Calculated properties

Q: What does DD-r2SCAN give for Te on the O site (Te_O) in low quartz (O2Si) (total magnetic moment 2 μB for q = +2 and 1 μB for q = +1, metastable configuration at q = +2) (remark: one vibration describes it poorly; such values missed their lab check)?
A: The HR factor, q = +2, starting at the q = +1 geometry is 45, the energy of the effective phonon mode at charge +2, 1D configuration coordinate for the +2/+1 transition is 52 meV, the HR factor, q = +1, starting at the q = +2 geometry is 44, the energy of the effective phonon mode at charge +1, 1D configuration coordinate for the +2/+1 transition is 31 meV and the emission FWHM at 0 K for hole capture in charge state +1 is 0.52 eV.

Q: What does HSE06 give for P on the O site (P_O) in monoclinic indium gallium zinc oxide InGaZnO4 (P2/m) (ordered cation arrangement, at the O site with 2 Ga and 2 Zn nearest neighbours, mean distance 2.03 Å, net magnetization 0 μB in charge state +1 and 1 μB in charge state 0, metastable structure in charge state +1) (remark: one charge is never the lowest (negative U); one vibration describes it poorly; such values missed their lab check)?
A: The HR factor, q = +1, starting at the q = 0 geometry is 40, the energy of the effective phonon mode at charge +1, 1D configuration coordinate for the +1/0 transition is 32 meV, the energy of the effective phonon mode at charge 0, 1D configuration coordinate for the +1/0 transition is 20 meV and the emission FWHM at 0 K for hole capture in charge state 0 is 0.34 eV.

Task: estimate the DD-r2SCAN result for interstitial C (C_i) in beta-N4Si3 (total magnetic moment 1 μB for q = +1 and 2 μB for q = 0, metastable configuration at q = +1) (remark: one vibration describes it poorly; from an extrapolated curve; such values missed their lab check).
Answer: HR factor, q = +1, starting at the q = 0 geometry 19

Q: What does HSE06 give for Te on O's site in beta-Ga2O3 (C2/m) (on the O site with 3 Ga neighbours at a mean 1.91 Å, net spin 0 μB at charge +4 and 1 μB at charge +3) (remark: the same atoms are lower as another defect; a lower electronic state was found; one charge is never the lowest (negative U); one vibration describes it poorly; such values missed their lab check)?
A: The HR factor, q = +4, starting at the q = +3 geometry is 38, the energy of the effective phonon mode at charge +4, 1D configuration coordinate for the +4/+3 transition is 46 meV and the energy of the effective phonon mode at charge +3, 1D configuration coordinate for the +4/+3 transition is 34 meV.